Relaxed structures from a DFT study of O3 adsorbed on Ru(0001) precovered with 1.3 cod per nm²

They can include metastable forms and reference structures, such as a clean host or a free molecule. Learned potentials proposed many of the starting structures, and made any amorphous part.

A slab (C16H24O3Ru100), relaxed in rev-vdW-DF2 with the first 50 atoms held:
143
Lattice="13.5531 0 0 -6.7765 11.7373 0 0 0 25" pbc="T T F"
Ru 0 1.565 6
Ru 2.711 1.565 6
Ru 5.421 1.565 6
Ru 8.132 1.565 6
Ru 10.842 1.565 6
Ru -1.355 3.912 6
Ru 1.355 3.912 6
Ru 4.066 3.912 6
Ru 6.777 3.912 6
Ru 9.487 3.912 6
Ru -2.711 6.26 6
Ru 0 6.26 6
Ru 2.711 6.26 6
Ru 5.421 6.26 6
Ru 8.132 6.26 6
Ru -4.066 8.607 6
Ru -1.355 8.607 6
Ru 1.355 8.607 6
Ru 4.066 8.607 6
Ru 6.776 8.607 6
Ru -5.421 10.955 6
Ru -2.711 10.955 6
Ru 0 10.955 6
Ru 2.711 10.955 6
Ru 5.421 10.955 6
Ru 1.355 0.782 8.138
Ru 4.066 0.782 8.138
Ru 6.777 0.782 8.138
Ru 9.487 0.782 8.138
Ru 12.198 0.782 8.138
Ru 0 3.13 8.138
Ru 2.711 3.13 8.138
Ru 5.421 3.13 8.138
Ru 8.132 3.13 8.138
Ru 10.843 3.13 8.138
Ru -1.355 5.477 8.138
Ru 1.355 5.477 8.138
Ru 4.066 5.477 8.138
Ru 6.777 5.477 8.138
Ru 9.487 5.477 8.138
Ru -2.711 7.825 8.138
Ru 0 7.825 8.138
Ru 2.711 7.825 8.138
Ru 5.421 7.825 8.138
Ru 8.132 7.825 8.138
Ru -4.066 10.172 8.138
Ru -1.355 10.172 8.138
Ru 1.355 10.172 8.138
Ru 4.066 10.172 8.138
Ru 6.777 10.172 8.138
Ru 0.005 1.551 10.243
Ru -0.001 6.255 10.241
Ru -0.015 10.949 10.246
Ru 5.415 1.546 10.28
Ru 2.715 1.554 10.268
Ru 8.127 1.559 10.272
Ru 10.842 1.56 10.275
Ru -1.364 3.918 10.285
Ru 1.359 3.922 10.293
Ru 4.064 3.912 10.271
Ru 6.778 3.919 10.263
Ru 9.482 3.913 10.259
Ru -2.702 6.252 10.277
Ru 2.71 6.251 10.271
Ru 5.421 6.282 10.269
Ru 8.121 6.253 10.257
Ru -4.06 8.607 10.255
Ru -1.335 8.626 10.305
Ru 1.331 8.605 10.279
Ru 4.092 8.597 10.254
Ru 6.76 8.59 10.258
Ru -2.68 10.948 10.297
Ru 5.417 10.946 10.29
Ru -5.422 10.966 10.312
Ru 2.718 10.955 10.262
Ru 6.749 0.839 12.33
Ru 9.528 0.79 12.322
Ru 5.478 3.136 12.314
Ru 8.113 3.118 12.328
Ru 10.783 3.156 12.326
Ru 6.806 5.422 12.325
Ru 9.524 5.466 12.32
Ru -2.777 7.799 12.314
Ru 8.143 7.764 12.336
Ru 2.744 7.857 12.318
Ru -4.039 10.131 12.344
Ru 1.346 10.198 12.337
Ru 4.043 10.229 12.32
Ru 1.328 0.757 12.419
Ru 4.136 0.808 12.407
Ru 12.116 0.754 12.395
Ru -0.038 3.139 12.37
Ru 2.729 3.244 12.382
Ru -1.437 5.402 12.393
Ru 1.387 5.418 12.372
Ru 4.064 5.453 12.365
Ru 0.016 7.837 12.422
Ru 6.76 10.161 12.357
Ru 5.411 7.837 12.844
Ru -1.342 10.2 12.91
O -0.113 1.573 13.615
O 2.716 1.686 13.568
O -0.025 6.128 13.573
H 2.709 7.648 14.186
H 8.22 7.991 14.169
H 7.045 9.975 14.227
H 1.453 10.196 14.175
H 3.836 5.679 14.276
C 7.07 7.815 14.327
H 0.508 8.197 14.322
H -4.044 10.14 14.255
C 4.552 6.563 14.437
C 3.849 7.83 14.358
C 6.347 9.067 14.413
C -2.908 9.995 14.439
C 0.298 10.282 14.377
H 3.805 0.369 14.549
C -0.296 8.964 14.492
H -3.106 7.878 14.746
C -2.28 11.268 14.685
H 7.538 5.837 14.946
H 7.318 0.584 14.959
H 3.42 9.821 14.976
C 6.948 6.686 15.337
C -2.7 8.759 15.293
C 3.987 8.957 15.368
C 0.154 11.385 15.403
C 5.503 6.229 15.58
C -1.223 8.493 15.601
C 5.439 9.394 15.596
H 5.494 5.139 15.736
H -1.076 7.41 15.732
H 5.468 10.479 15.776
C -1.305 11.576 15.812
H 5.317 0.884 16.121
H -3.298 8.832 16.224
H 7.431 6.984 16.289
H 3.504 8.671 16.324
H 0.797 11.169 16.281
H 5.1 6.68 16.504
H 5.857 8.913 16.497
H -0.925 8.969 16.55
H -1.556 10.956 16.688

A slab (C16H24O3Ru100), relaxed in rev-vdW-DF2 with the first 50 atoms held:
143
Lattice="13.5531 0 0 -6.7765 11.7373 0 0 0 25" pbc="T T F"
Ru 0 1.565 6
Ru 2.711 1.565 6
Ru 5.421 1.565 6
Ru 8.132 1.565 6
Ru 10.842 1.565 6
Ru -1.355 3.912 6
Ru 1.355 3.912 6
Ru 4.066 3.912 6
Ru 6.777 3.912 6
Ru 9.487 3.912 6
Ru -2.711 6.26 6
Ru 0 6.26 6
Ru 2.711 6.26 6
Ru 5.421 6.26 6
Ru 8.132 6.26 6
Ru -4.066 8.607 6
Ru -1.355 8.607 6
Ru 1.355 8.607 6
Ru 4.066 8.607 6
Ru 6.776 8.607 6
Ru -5.421 10.955 6
Ru -2.711 10.955 6
Ru 0 10.955 6
Ru 2.711 10.955 6
Ru 5.421 10.955 6
Ru 1.355 0.782 8.138
Ru 4.066 0.782 8.138
Ru 6.777 0.782 8.138
Ru 9.487 0.782 8.138
Ru 12.198 0.782 8.138
Ru 0 3.13 8.138
Ru 2.711 3.13 8.138
Ru 5.421 3.13 8.138
Ru 8.132 3.13 8.138
Ru 10.843 3.13 8.138
Ru -1.355 5.477 8.138
Ru 1.355 5.477 8.138
Ru 4.066 5.477 8.138
Ru 6.777 5.477 8.138
Ru 9.487 5.477 8.138
Ru -2.711 7.825 8.138
Ru 0 7.825 8.138
Ru 2.711 7.825 8.138
Ru 5.421 7.825 8.138
Ru 8.132 7.825 8.138
Ru -4.066 10.172 8.138
Ru -1.355 10.172 8.138
Ru 1.355 10.172 8.138
Ru 4.066 10.172 8.138
Ru 6.777 10.172 8.138
Ru 9.484 3.903 10.248
Ru -1.356 8.607 10.247
Ru 8.122 1.547 10.268
Ru 0.005 1.552 10.271
Ru 2.718 1.551 10.273
Ru 5.437 1.558 10.263
Ru 10.858 1.569 10.262
Ru -1.344 3.918 10.264
Ru 1.358 3.926 10.258
Ru 4.069 3.919 10.263
Ru 6.79 3.903 10.253
Ru 0.002 6.244 10.261
Ru -2.721 6.254 10.27
Ru 2.703 6.251 10.28
Ru 5.431 6.266 10.272
Ru 8.133 6.259 10.276
Ru -4.068 8.588 10.27
Ru 1.366 8.595 10.263
Ru 4.064 8.608 10.253
Ru 6.779 8.609 10.271
Ru -5.429 10.951 10.27
Ru -2.687 10.967 10.275
Ru 0.004 10.982 10.291
Ru 2.714 10.967 10.268
Ru 5.41 10.953 10.264
Ru 1.361 0.748 12.324
Ru 12.21 0.789 12.327
Ru -0.035 3.077 12.316
Ru 2.686 3.107 12.331
Ru 5.466 3.17 12.332
Ru 8.166 3.221 12.313
Ru 10.846 3.175 12.315
Ru 4.064 5.47 12.347
Ru 0.047 7.821 12.314
Ru 2.75 7.87 12.314
Ru -1.412 10.088 12.326
Ru 4.095 10.127 12.316
Ru -4.122 10.211 12.293
Ru 6.77 10.22 12.336
Ru 4.054 0.759 12.361
Ru 9.534 0.817 12.365
Ru -1.31 5.42 12.409
Ru 9.544 5.439 12.413
Ru 6.741 5.507 12.392
Ru 5.476 7.84 12.389
Ru 1.394 10.164 12.351
Ru 8.109 7.808 12.529
Ru -2.74 7.868 12.454
Ru 6.785 0.772 12.821
Ru 1.391 5.465 12.774
O 9.537 6.928 13.718
O 6.673 6.991 13.768
H -0.319 7.752 14.093
O -2.182 9.112 14.088
H 9.548 0.556 14.207
H 5.238 3.098 14.169
H 2.767 3.165 14.193
C -0.294 5.562 14.187
H 1.661 10.325 14.2
H 4.187 1.036 14.267
C 6.002 2.216 14.313
C 2.032 4.068 14.318
H 3.88 5.186 14.327
C 0.389 6.818 14.267
C 8.397 0.736 14.353
C 5.325 0.941 14.438
C 0.911 11.209 14.359
C 2.757 5.316 14.47
H -2.997 9.461 14.51
H 0.508 2.655 14.793
H 7.436 3.676 14.897
H 1.743 8.225 15.112
C 0.904 3.595 15.23
C 7.056 2.714 15.29
H -0.413 9.803 15.266
H -1.202 4.071 15.45
C -0.246 4.611 15.369
C 1.328 7.243 15.392
C 8.233 1.747 15.484
C -0.029 10.808 15.479
C 5.56 0.033 15.644
H 9.163 2.329 15.571
C 2.489 6.265 15.632
H 3.406 6.838 15.836
H -2.131 11.188 15.836
H 1.309 3.316 16.223
H 6.58 2.952 16.262
H -0.133 5.201 16.296
H 0.747 7.403 16.321
H 8.123 1.186 16.43
H 0.548 10.74 16.422
H 5.7 0.679 16.529
H 2.298 5.65 16.53

A slab (C16H24O3Ru100), relaxed in rev-vdW-DF2 with the first 50 atoms held:
143
Lattice="13.5531 0 0 -6.7765 11.7373 0 0 0 25" pbc="T T F"
Ru 0 1.565 6
Ru 2.711 1.565 6
Ru 5.421 1.565 6
Ru 8.132 1.565 6
Ru 10.842 1.565 6
Ru -1.355 3.912 6
Ru 1.355 3.912 6
Ru 4.066 3.912 6
Ru 6.777 3.912 6
Ru 9.487 3.912 6
Ru -2.711 6.26 6
Ru 0 6.26 6
Ru 2.711 6.26 6
Ru 5.421 6.26 6
Ru 8.132 6.26 6
Ru -4.066 8.607 6
Ru -1.355 8.607 6
Ru 1.355 8.607 6
Ru 4.066 8.607 6
Ru 6.776 8.607 6
Ru -5.421 10.955 6
Ru -2.711 10.955 6
Ru 0 10.955 6
Ru 2.711 10.955 6
Ru 5.421 10.955 6
Ru 1.355 0.782 8.138
Ru 4.066 0.782 8.138
Ru 6.777 0.782 8.138
Ru 9.487 0.782 8.138
Ru 12.198 0.782 8.138
Ru 0 3.13 8.138
Ru 2.711 3.13 8.138
Ru 5.421 3.13 8.138
Ru 8.132 3.13 8.138
Ru 10.843 3.13 8.138
Ru -1.355 5.477 8.138
Ru 1.355 5.477 8.138
Ru 4.066 5.477 8.138
Ru 6.777 5.477 8.138
Ru 9.487 5.477 8.138
Ru -2.711 7.825 8.138
Ru 0 7.825 8.138
Ru 2.711 7.825 8.138
Ru 5.421 7.825 8.138
Ru 8.132 7.825 8.138
Ru -4.066 10.172 8.138
Ru -1.355 10.172 8.138
Ru 1.355 10.172 8.138
Ru 4.066 10.172 8.138
Ru 6.777 10.172 8.138
Ru 1.349 3.919 10.249
Ru -0.006 1.58 10.274
Ru 2.719 1.575 10.262
Ru 5.412 1.562 10.263
Ru 8.13 1.566 10.277
Ru 10.856 1.573 10.261
Ru -1.354 3.911 10.273
Ru 4.066 3.922 10.273
Ru 6.787 3.93 10.265
Ru 9.477 3.913 10.272
Ru 0.014 6.247 10.264
Ru 5.441 6.245 10.277
Ru -2.713 6.259 10.26
Ru 2.694 6.25 10.283
Ru 8.112 6.255 10.259
Ru -4.057 8.61 10.257
Ru -1.356 8.616 10.265
Ru 1.353 8.629 10.257
Ru 4.061 8.625 10.27
Ru 6.778 8.601 10.26
Ru -5.423 10.937 10.271
Ru 0.025 10.947 10.274
Ru -2.715 10.964 10.287
Ru 2.698 10.95 10.271
Ru 5.418 10.957 10.271
Ru 1.364 0.697 12.311
Ru 6.737 0.744 12.349
Ru 4.054 0.787 12.326
Ru 12.212 0.784 12.328
Ru 5.391 3.123 12.342
Ru 10.852 3.119 12.322
Ru -1.391 5.497 12.314
Ru 4.048 5.492 12.321
Ru 9.557 5.466 12.322
Ru -2.708 7.814 12.309
Ru -0.056 7.85 12.335
Ru 2.746 7.87 12.332
Ru -4.042 10.158 12.324
Ru -1.416 10.156 12.328
Ru 4.127 10.154 12.324
Ru 6.751 10.193 12.317
Ru 9.514 0.804 12.354
Ru 0.014 3.093 12.419
Ru 2.673 3.078 12.382
Ru 8.173 3.159 12.361
Ru 5.406 7.828 12.353
Ru 8.161 7.841 12.353
Ru 1.371 5.5 12.509
Ru 6.777 5.479 12.813
Ru 1.357 10.18 12.839
H 7.012 0.86 14.234
H 9.309 0.943 14.201
O 2.071 2.769 14.245
H 5.553 2.96 14.171
H 7.857 3.018 14.225
O 1.564 5.602 14.24
H 0.171 7.655 14.19
H 2.446 7.738 14.248
H 7.976 7.975 14.195
O 0.647 2.817 14.267
C 5.965 4.06 14.314
C 7.575 6.875 14.327
H 5.713 7.935 14.252
C 0.556 8.746 14.341
C 2.138 11.584 14.344
C 7.412 4.076 14.397
C 6.127 6.869 14.411
C 2.002 8.779 14.425
C 0.688 11.549 14.415
H 4.006 4.646 14.931
H 9.524 6.273 14.929
H -1.397 9.312 14.956
H 4.085 11.019 14.982
C 5.039 4.73 15.315
C 8.495 6.194 15.326
C -0.368 9.413 15.345
C 3.051 10.922 15.36
C 8.156 4.718 15.566
C 5.378 6.205 15.563
C 2.729 9.439 15.593
C -0.06 10.898 15.575
H 9.089 4.16 15.741
H 4.44 6.753 15.746
H -1.005 11.44 15.735
H 3.669 8.897 15.781
H 5.044 4.16 16.265
H 8.492 6.76 16.279
H -0.342 8.85 16.299
H 3.02 11.486 16.313
H 7.541 4.598 16.474
H 5.986 6.322 16.477
H 2.114 9.308 16.5
H 0.539 11.037 16.492

A slab (C16H24O3Ru100), relaxed in rev-vdW-DF2 with the first 50 atoms held:
143
Lattice="13.5531 0 0 -6.7765 11.7373 0 0 0 25" pbc="T T F"
Ru 0 1.565 6
Ru 2.711 1.565 6
Ru 5.421 1.565 6
Ru 8.132 1.565 6
Ru 10.842 1.565 6
Ru -1.355 3.912 6
Ru 1.355 3.912 6
Ru 4.066 3.912 6
Ru 6.777 3.912 6
Ru 9.487 3.912 6
Ru -2.711 6.26 6
Ru 0 6.26 6
Ru 2.711 6.26 6
Ru 5.421 6.26 6
Ru 8.132 6.26 6
Ru -4.066 8.607 6
Ru -1.355 8.607 6
Ru 1.355 8.607 6
Ru 4.066 8.607 6
Ru 6.776 8.607 6
Ru -5.421 10.955 6
Ru -2.711 10.955 6
Ru 0 10.955 6
Ru 2.711 10.955 6
Ru 5.421 10.955 6
Ru 1.355 0.782 8.138
Ru 4.066 0.782 8.138
Ru 6.777 0.782 8.138
Ru 9.487 0.782 8.138
Ru 12.198 0.782 8.138
Ru 0 3.13 8.138
Ru 2.711 3.13 8.138
Ru 5.421 3.13 8.138
Ru 8.132 3.13 8.138
Ru 10.843 3.13 8.138
Ru -1.355 5.477 8.138
Ru 1.355 5.477 8.138
Ru 4.066 5.477 8.138
Ru 6.777 5.477 8.138
Ru 9.487 5.477 8.138
Ru -2.711 7.825 8.138
Ru 0 7.825 8.138
Ru 2.711 7.825 8.138
Ru 5.421 7.825 8.138
Ru 8.132 7.825 8.138
Ru -4.066 10.172 8.138
Ru -1.355 10.172 8.138
Ru 1.355 10.172 8.138
Ru 4.066 10.172 8.138
Ru 6.777 10.172 8.138
Ru -2.714 6.254 10.241
Ru 0.005 1.574 10.267
Ru 2.709 1.584 10.268
Ru 5.407 1.579 10.282
Ru 8.132 1.566 10.274
Ru 10.849 1.566 10.255
Ru -1.353 3.924 10.284
Ru 1.384 3.906 10.273
Ru 4.052 3.906 10.265
Ru 6.77 3.915 10.251
Ru 9.494 3.936 10.283
Ru -0.007 6.252 10.282
Ru 2.705 6.267 10.271
Ru 5.436 6.26 10.264
Ru 8.147 6.251 10.269
Ru -4.074 8.608 10.284
Ru -1.354 8.627 10.28
Ru 1.365 8.636 10.259
Ru 4.057 8.619 10.267
Ru 6.78 8.617 10.276
Ru -5.418 10.954 10.26
Ru -2.711 10.962 10.272
Ru 0.027 10.95 10.271
Ru 2.691 10.954 10.258
Ru 5.418 10.962 10.259
Ru 12.204 0.792 12.311
Ru -0.076 3.144 12.333
Ru 5.484 3.135 12.321
Ru 8.122 3.141 12.31
Ru 10.855 3.076 12.318
Ru 4.073 5.503 12.339
Ru 6.776 5.514 12.342
Ru -0.002 7.862 12.327
Ru 5.393 7.853 12.296
Ru -4.061 10.113 12.331
Ru -1.43 10.173 12.328
Ru 4.129 10.173 12.323
Ru 6.766 10.188 12.326
Ru 1.308 0.789 12.355
Ru 4.085 0.801 12.37
Ru 6.763 0.801 12.358
Ru 9.509 0.822 12.358
Ru -1.277 5.446 12.376
Ru 1.321 5.441 12.354
Ru -2.702 7.918 12.376
Ru 2.754 7.863 12.359
Ru 8.061 7.856 12.411
Ru 9.458 5.444 12.485
Ru 2.705 3.134 12.822
Ru 1.346 10.184 12.828
O -2.562 6.338 13.549
O 7.444 6.554 13.999
H 1.516 0.576 14.177
H 3.795 0.624 14.222
H 9.327 0.953 14.203
H 3.926 5.606 14.198
H 0.195 7.671 14.17
H 2.488 7.717 14.222
H 7.057 0.876 14.259
C 1.919 1.683 14.32
C 3.529 4.512 14.333
H 1.628 5.522 14.254
O 8.586 5.676 14.298
C 0.597 8.76 14.337
C 2.166 11.587 14.332
C 3.366 1.7 14.385
C 2.082 4.479 14.432
C 2.045 8.778 14.393
C 0.718 11.557 14.423
H 5.489 3.882 14.877
H 4.128 11.02 14.922
H -0.021 2.252 14.977
H -1.343 9.285 15.023
C 1.015 2.341 15.35
C 4.469 3.818 15.303
C 3.103 10.914 15.321
C -0.304 9.406 15.375
C 4.111 2.348 15.55
C 2.801 9.426 15.548
C 1.341 3.821 15.592
C -0.007 10.896 15.592
H 5.038 1.786 15.741
H 3.751 8.888 15.695
H 0.403 4.37 15.768
H -0.956 11.425 15.77
H 1.053 1.768 16.297
H 4.508 4.38 16.257
H -0.234 8.847 16.329
H 3.09 11.468 16.28
H 3.493 2.242 16.458
H 1.952 3.944 16.504
H 2.211 9.283 16.47
H 0.603 11.044 16.501

A slab (C16H24O3Ru100), relaxed in rev-vdW-DF2 with the first 50 atoms held:
143
Lattice="13.5531 0 0 -6.7765 11.7373 0 0 0 27.5" pbc="T T F"
Ru 0 1.565 6
Ru 2.711 1.565 6
Ru 5.421 1.565 6
Ru 8.132 1.565 6
Ru 10.842 1.565 6
Ru -1.355 3.912 6
Ru 1.355 3.912 6
Ru 4.066 3.912 6
Ru 6.777 3.912 6
Ru 9.487 3.912 6
Ru -2.711 6.26 6
Ru 0 6.26 6
Ru 2.711 6.26 6
Ru 5.421 6.26 6
Ru 8.132 6.26 6
Ru -4.066 8.607 6
Ru -1.355 8.607 6
Ru 1.355 8.607 6
Ru 4.066 8.607 6
Ru 6.776 8.607 6
Ru -5.421 10.955 6
Ru -2.711 10.955 6
Ru 0 10.955 6
Ru 2.711 10.955 6
Ru 5.421 10.955 6
Ru 1.355 0.782 8.138
Ru 4.066 0.782 8.138
Ru 6.777 0.782 8.138
Ru 9.487 0.782 8.138
Ru 12.198 0.782 8.138
Ru 0 3.13 8.138
Ru 2.711 3.13 8.138
Ru 5.421 3.13 8.138
Ru 8.132 3.13 8.138
Ru 10.843 3.13 8.138
Ru -1.355 5.477 8.138
Ru 1.355 5.477 8.138
Ru 4.066 5.477 8.138
Ru 6.777 5.477 8.138
Ru 9.487 5.477 8.138
Ru -2.711 7.825 8.138
Ru 0 7.825 8.138
Ru 2.711 7.825 8.138
Ru 5.421 7.825 8.138
Ru 8.132 7.825 8.138
Ru -4.066 10.172 8.138
Ru -1.355 10.172 8.138
Ru 1.355 10.172 8.138
Ru 4.066 10.172 8.138
Ru 6.777 10.172 8.138
Ru 0.002 1.564 10.268
Ru 2.699 1.572 10.272
Ru 5.427 1.56 10.271
Ru 8.135 1.561 10.272
Ru 10.843 1.569 10.27
Ru -1.359 3.909 10.276
Ru 1.365 3.919 10.278
Ru 4.068 3.906 10.266
Ru 6.774 3.915 10.269
Ru 9.494 3.908 10.266
Ru 0.006 6.243 10.263
Ru -2.705 6.262 10.263
Ru 2.711 6.258 10.261
Ru 5.421 6.281 10.272
Ru 8.125 6.253 10.262
Ru -4.052 8.61 10.271
Ru -1.354 8.621 10.274
Ru 1.342 8.619 10.268
Ru 4.082 8.594 10.26
Ru 6.758 8.596 10.263
Ru -2.698 10.943 10.272
Ru -0.018 10.945 10.271
Ru 5.418 10.94 10.285
Ru -5.424 10.952 10.284
Ru 2.714 10.956 10.274
Ru 1.315 0.807 12.328
Ru 6.814 0.844 12.328
Ru 9.512 0.785 12.331
Ru 12.2 0.791 12.328
Ru 0.015 3.127 12.336
Ru 2.719 3.128 12.329
Ru 5.44 3.137 12.321
Ru 8.121 3.132 12.33
Ru 10.84 3.128 12.336
Ru -1.356 5.449 12.329
Ru 6.821 5.417 12.327
Ru 1.331 5.459 12.321
Ru 9.519 5.462 12.318
Ru -2.748 7.771 12.323
Ru 0.011 7.793 12.349
Ru 2.705 7.825 12.333
Ru 8.153 7.768 12.345
Ru 4.044 10.233 12.327
Ru 4.088 0.821 12.361
Ru 4.076 5.45 12.372
Ru -4.042 10.16 12.363
Ru 1.351 10.218 12.358
Ru 6.752 10.202 12.374
Ru 5.425 7.825 12.819
Ru -1.353 10.164 12.815
H 3.841 0.759 14.185
H 3.823 5.678 14.249
H 2.67 7.625 14.183
H 0.192 7.881 14.203
H 8.214 8.006 14.172
H 1.291 9.891 14.234
H 7.03 9.986 14.241
H -4.022 10.49 14.219
C 3.818 7.829 14.332
C 7.055 7.824 14.321
C -0.548 8.781 14.341
C -2.177 11.593 14.32
C 4.539 6.575 14.413
C 6.331 9.075 14.412
C 0.161 10.043 14.415
C -2.879 10.33 14.4
H 6.081 1.249 14.943
H 7.508 5.837 14.928
H 3.417 9.846 14.888
H -2.042 7.399 14.96
C 5.642 0.311 15.329
C 6.926 6.689 15.326
C -1.594 8.333 15.347
C 3.949 8.976 15.321
C 5.478 6.245 15.569
C -2.696 9.375 15.578
C 5.402 9.386 15.583
C -0.019 11.022 15.569
H 5.461 5.157 15.737
H 0.931 11.556 15.728
H -3.648 8.856 15.774
H 5.437 10.466 15.792
H 5.142 0.578 16.281
H 7.414 6.974 16.279
H -1.095 8.071 16.3
H 3.422 8.736 16.266
H 5.07 6.708 16.483
H 5.794 8.883 16.483
H -2.483 9.973 16.479
H -0.194 10.439 16.488
O 1.021 8.824 18.028
O 1.474 8.789 19.266
O 2.764 8.781 19.413

A slab (C16H24O3Ru100), relaxed in rev-vdW-DF2 with the first 50 atoms held:
143
Lattice="13.5531 0 0 -6.7765 11.7373 0 0 0 27.5" pbc="T T F"
Ru 0 1.565 6
Ru 2.711 1.565 6
Ru 5.421 1.565 6
Ru 8.132 1.565 6
Ru 10.842 1.565 6
Ru -1.355 3.912 6
Ru 1.355 3.912 6
Ru 4.066 3.912 6
Ru 6.777 3.912 6
Ru 9.487 3.912 6
Ru -2.711 6.26 6
Ru 0 6.26 6
Ru 2.711 6.26 6
Ru 5.421 6.26 6
Ru 8.132 6.26 6
Ru -4.066 8.607 6
Ru -1.355 8.607 6
Ru 1.355 8.607 6
Ru 4.066 8.607 6
Ru 6.776 8.607 6
Ru -5.421 10.955 6
Ru -2.711 10.955 6
Ru 0 10.955 6
Ru 2.711 10.955 6
Ru 5.421 10.955 6
Ru 1.355 0.782 8.138
Ru 4.066 0.782 8.138
Ru 6.777 0.782 8.138
Ru 9.487 0.782 8.138
Ru 12.198 0.782 8.138
Ru 0 3.13 8.138
Ru 2.711 3.13 8.138
Ru 5.421 3.13 8.138
Ru 8.132 3.13 8.138
Ru 10.843 3.13 8.138
Ru -1.355 5.477 8.138
Ru 1.355 5.477 8.138
Ru 4.066 5.477 8.138
Ru 6.777 5.477 8.138
Ru 9.487 5.477 8.138
Ru -2.711 7.825 8.138
Ru 0 7.825 8.138
Ru 2.711 7.825 8.138
Ru 5.421 7.825 8.138
Ru 8.132 7.825 8.138
Ru -4.066 10.172 8.138
Ru -1.355 10.172 8.138
Ru 1.355 10.172 8.138
Ru 4.066 10.172 8.138
Ru 6.777 10.172 8.138
Ru 1.363 3.912 10.244
Ru -0.006 1.569 10.279
Ru 2.71 1.554 10.265
Ru 5.425 1.574 10.27
Ru 8.153 1.56 10.262
Ru 10.821 1.559 10.272
Ru -1.339 3.917 10.279
Ru 4.063 3.921 10.257
Ru 6.759 3.924 10.25
Ru 9.495 3.912 10.265
Ru -2.713 6.26 10.271
Ru 0.012 6.261 10.288
Ru 2.705 6.254 10.276
Ru 5.417 6.263 10.286
Ru 8.136 6.259 10.271
Ru -4.068 8.611 10.275
Ru -1.356 8.607 10.273
Ru 1.351 8.62 10.283
Ru 4.071 8.612 10.27
Ru 6.776 8.607 10.282
Ru -5.416 10.954 10.274
Ru -2.712 10.952 10.271
Ru 0.006 10.967 10.28
Ru 2.713 10.98 10.266
Ru 5.418 10.965 10.274
Ru 1.341 0.75 12.324
Ru 4.094 0.771 12.323
Ru 6.712 0.785 12.326
Ru 12.271 0.779 12.331
Ru 2.737 3.098 12.328
Ru 5.414 3.122 12.304
Ru 8.111 3.162 12.349
Ru -1.393 5.509 12.321
Ru 6.824 5.473 12.315
Ru 9.494 5.507 12.326
Ru -2.708 7.824 12.335
Ru -0.035 7.849 12.33
Ru 2.689 7.822 12.324
Ru 5.452 7.833 12.341
Ru 8.139 7.824 12.337
Ru -4.062 10.179 12.34
Ru -1.373 10.173 12.33
Ru 6.806 10.176 12.329
Ru 0.02 3.123 12.35
Ru 10.873 3.142 12.367
Ru 1.339 5.493 12.437
Ru 1.307 10.203 12.373
Ru 4.117 10.194 12.357
Ru 4.108 5.502 12.452
Ru 9.495 0.796 12.802
H 2.866 2.647 14.178
H 10.58 3.26 14.231
H 8.318 3.353 14.166
H 2.499 8.104 14.201
H 3.885 10.031 14.189
C 8.691 2.234 14.301
H 0.372 3.576 14.319
C 1.287 4.252 14.276
H 1.568 10.109 14.256
C 3.483 11.13 14.327
C 10.136 2.195 14.39
C 4.142 6.582 14.374
H 5.041 7.255 14.427
C 2.037 11.164 14.4
C 4.492 5.202 14.583
C 0.927 5.616 14.571
H 5.576 5.058 14.71
H -0.158 5.752 14.7
H 6.73 1.673 14.9
C 2.472 3.499 14.853
C 2.929 7.298 14.907
H 5.437 11.698 14.947
C 11.182 0.059 15.334
C 7.758 1.577 15.298
C 3.711 4.201 15.421
C 1.709 6.562 15.457
C 8.075 0.101 15.552
C 10.866 1.543 15.56
H 11.805 2.088 15.74
H 2.065 2.844 15.651
H 4.412 3.383 15.664
H 3.27 8 15.698
H 0.368 11.288 15.743
H 1.017 7.362 15.766
H 7.773 2.15 16.247
H 4.367 11.232 16.284
H 3.457 4.663 16.39
H 1.985 6.055 16.398
H 10.251 1.676 16.466
H 1.917 11.713 16.455
O 0.693 9.148 16.872
O 2.879 9.533 17.179
O 1.686 9.311 17.725
